Simulation summary

| formula | symmetry | functional | E_form [eV per atom] |
|---|---|---|---|
| Sc3BO6 | Cmc21 | r²SCAN+rVV10 | -3.58 |
| Mo2MgLa4O12 | R-3 | r²SCAN+U | -3.14 |